{"formula": "ordered Ta0.25Nb0.75As", "sg": "C2", "xc": "r2SCAN+rVV10", "remark": "doubtful: it includes the strain energy of another functional's geometry", "mixing energy relative to TaAs and NbAs in the I41md structure [meV/atom]": -0.830}
{"formula": "ordered Ta0.75Nb0.25As", "sg": "C2", "xc": "r2SCAN+rVV10", "remark": "doubtful: it includes the strain energy of another functional's geometry", "mixing energy relative to TaAs and NbAs in the I41md structure [meV/atom]": -0.865}